formula, space group, case, functional, remark, result
Mg1 O1, -, "Fe replacing Mg, μi = μi(pure element) for every species", r2SCAN with HSE06 band edges, not checked against measurements, ΔHf (EF = E_VBM + Eg/2) 3.64 eV; thermodynamically stable charge state at EF = E_VBM + Eg/2 0.00 e
SiH(NMe2)3 adsorbed on amorphous InGaZnO4 with 6.9 OH per nm², -, "molecular adsorbate, areal density 0.86 nm⁻²", HSE06-D3//r2SCAN+rVV10, "not checked against measurements; one small patch, and a learned potential made the glass; the surface is metastable, as it has a lower form; at best metastable, as a reacted form is lower in r2SCAN+rVV10", "energy of adsorption, negative when adsorption is favorable -1.18 eV"
β-Si3N4(0001) surface with 6.0 NH2 and 6.0 NH groups per nm², -, "surface N atom (bonded to 2 Si, and to Si of the adsorbate; 1.4 Å below the adsorbate-free surface's top heavy atom) beside the adsorbed product of the step N-H* + N-SiHCl2* → (N)2SiHCl* + HCl (earlier: SiHCl3 binds at N-H and loses Cl as HCl), θ = 0.67 nm⁻²", PBEsol ΔSCF on r2SCAN+rVV10 geometries, "its lab check passed, but had no case like this; the product may have lower forms", "N 1s core ionization energy (relative to the vacuum level of the surface with no adsorbate, calibrated using one experimental peak) 401.12 eV; N 1s binding energy shift relative to the substrate peak 0.57 eV"
diamond-cubic Ge, Fd-3m, "Si on Ge's site, neutral", hybrid DFT (HSE06), -, distance between Si and its 4 nearest Ge neighbours 2.42 angstrom; Si–Ge bond-stretching force constant (4 nearest Ge neighbours) 7.2 eV/Å²
activated complex in the gas-phase protolytic reaction between WCl6 and HI that yields WCl5I and HCl, -, S = 0 pathway, ωB97X-D3(BJ), -, incipient H–Cl bond distance 1.72 angstrom; Mayer bond order between the bond-forming H and Cl atoms 0.27
hydroxylated α-Al2O3(0001) (15.3 nm⁻² bridging OH) with 5.8 nm⁻² adsorbed HCl, -, "removal of one surface atom as AlCl3(g), 1.37 nm² slab cell", HSE06//r2SCAN+rVV10, not checked against measurements; an upper bound, "removal energy of the most easily removed site found, with surface species providing any ligands 2.88 eV"
transition state of the gas-phase reaction Si(CH3)3(N(CH3)2) + cyclo[OSiH2OSiH2OSiH2] → Si(CH3)3(OSiH2OSiH2OSiH2N(CH3)2), -, singlet path; second reactant: a molecular model of a siloxane ring of three Si; surface modeled: silica, ωB97X-D3(BJ), -, r(Si–N) for the bond being broken 2.01 angstrom; breaking-bond Si-N MBO 0.64; r(Si–O) for the bond being broken 1.99 angstrom; breaking-bond Si-O MBO 0.51; incipient Si–O bond distance 1.91 angstrom; Mayer bond order between the bond-forming Si and O atoms 0.58
rutile TiO2 with 1 Al for Ti and 1 Ta for Ti in 8 formula units, -, "lowest arrangement found, (110) film clamped to the lattice of IrO2, space group Cm, the ideal rutile cell's axes a ≤ b, single domain at 0 K and fixed strain", DFT (LDA), "the same calculation in r2SCAN+rVV10 missed its lab check; for one orientation of the dopants; the cell is polar, so this may be a frozen ferroelectric's response; undoped rutile TiO2 comes out much too soft", smallest principal component of the static permittivity tensor 78.8; middle eigenvalue of the static dielectric tensor 191; largest principal static dielectric constant 217
Si(OH)2(CH3)(OSiH3) + NH3 → Si(OH)2(CH3)(NH2) + SiH3(OH) (in water), -, "1 M undissociated species in pure water, implicit solvent only", DLPNO-CCSD(T)/CBS//B3LYP-D4 plus ωB97M-V/SMD solvation, checked against only a few measurements, Gibbs free energy of reaction at 25 °C 56.4 kJ/mol
"Pca2₁ ZrO2 with 6.25% Nd on cation sites, compensated by vacancies on 1.56% of O sites", -, "fully relaxed, one Zr30Nd2O63 special quasirandom structure (SQS), single-domain, x_1 along the long axis and x_3 along P, with P referenced to fluorite", r2SCAN+rVV10, not checked against measurements, C44 82 GPa; C55 76 GPa; C66 108 GPa
the bcc Mo(110) / C2/m CuAl(010) junction, -, "listed from the bottom up, matched at 19:2 surface cells, strained by up to 0.6%, each crystal's close-packed rows turned from the last one's by 2°", r2SCAN + Landauer transport, this method missed its lab check on sharp joins of pure metals; an idealized interface, "resistance–area product (RA) 1.97 fΩ m²; average probability that an electron coming from the lower Mo is reflected 72.9 %; mean electron reflection probability, upper CuAl side 50.4 %; Landauer G/A 0.3128 ×10¹⁵ S/m²"
free-standing (011) slab of polar orthorhombic (Pca21) HfO2 with 8 cation layers, -, "polar axis ∥ c, 1×2 cell (74 Å²), OH⁻ adsorption on the (+) face and H⁺ adsorption on the (−) face, 1 each per cell", one-shot HSE06 on r2SCAN+rVV10 orbitals and geometries, not checked against measurements, "polymorph energy of the bulk from which the slab was cut, measured from the monoclinic (P21/c) bulk 71.9 meV per cation"
H3PO4-induced Si–N scission of Si(NHSiH3)(OSiH3)(OH)-NHSiH3 (SiON cluster model) in water, -, "3 additional explicit H₂O, etchant at 1 mol L⁻¹, associative reaction path", r2SCAN-D4/SMD//B3LYP-D4, this method missed its lab check; the change with temperature is unreliable; ωB97M-V's Si-N barriers are far below those from measured etch rates, base-10 logarithm of the per-bond Eyring rate in s⁻¹ at 80 °C and an etchant concentration of 1 mol L⁻¹ 4.4; base-10 logarithm of the per-bond Eyring rate in s⁻¹ at 160 °C and an etchant concentration of 1 mol L⁻¹ 3.7
the gas-phase dissociation AlCl3(AsH3)⁺ (in loosely held pieces) → AlCl3⁺ + AsH3, -, -, ωB97M-V//ωB97X-D3(BJ), not checked against measurements; DFT may falsely share the charge between the ion's pieces, ΔE_diss(0 K) 2.26 eV
amorphous indium gallium zinc oxide with an atomic ratio of In:Ga:Zn = 3:1:2, -, "O atom (bonded to 1 In, 2 Ga and 1 Zn; 3.11 Å from the defect) at an O vacancy holding one H (charge -1; as H on metal; the missing O was bonded to 2 In and 1 Ga; nearest metals In at 2.0 Å, In at 2.3 Å, Ga at 2.4 Å, Ga at 3.0 Å and Zn at 3.5 Å)", LAK on r2SCAN geometries, "such values missed their lab check; a learned potential made the glass; metals trap two of the electrons, and in HSE06 such forms are almost never as stable as charge +1", ¹⁷O quadrupolar coupling constant C_Q -2.52 MHz
gas-phase reaction WH2Cp2 → WHCp2 + H, -, -, PBE0-D3(BJ), not checked against measurements, ΔrH(298 K) 299.1 kJ/mol; reaction entropy at 298 K and 1 bar 126 J/(mol K)